Calculated properties

Q: What does r²SCAN give for the point defect Ge_Si^{×} in ordered Si0.5Ge0.5 [C2/c, no. 15] (periodic cell with 32 atoms)?
A: The DOS within ~0.4 eV of EF is 0.127 states/eV per atom.

Task: estimate the LDA result for ordered Ta0.5Nb0.5O2 [Pmmm, no. 47].
Answer: DOS within ~0.4 eV of EF 0.428 states/eV per atom

Task: estimate the LDA result for a neutral Mo vacancy (site 2 of 2) in WMo3N4 [P-6m2] (32-atom cell).
Answer: DOS within ~0.4 eV of EF 0.378 states/eV per atom

Task: estimate the SCAN result for the point defect As_Ge in GeMoSi3W [Cm, no. 8] (dopant: As, 25%).
Answer: DOS within ~0.4 eV of EF 0.150 states/eV per atom

Task: estimate the PBE result for the point defect O_i^{×} in AsGa3Sb2 [P3m1, no. 156] (biaxially strained by +3% in the (0001) plane ({111} in cubic notation), cell of 24 atoms) (remark: doubtful).
Answer: DOS within ~0.4 eV of EF 0.037 states/eV per atom

Q: What does LDA give for NbC [F-43m]?
A: The DOS within ~0.4 eV of EF is 0.506 states/eV per atom.

Task: estimate the SCAN result for Fe3Ni8Pt [Pmmm, no. 47].
Answer: DOS within ~0.4 eV of EF 0.609 states/eV per atom, spin polarization P close to the Fermi level -50.86 % and maximum local spin moment 3.221 μ_B

Q: What does vdW-DF-C09 give for the point defect Pd_Cu (5-fold site) in Cu2Sb2Sr [Cmme, no. 67] (1/12 substitution)?
A: The DOS within ~0.4 eV of EF is 0.306 states/eV per atom.